formula & space group & theory & calculated band gap Eg [eV] \\
\hline
CdAs2P2 & No. 14 & DFT-HSE06 & 0.8 \\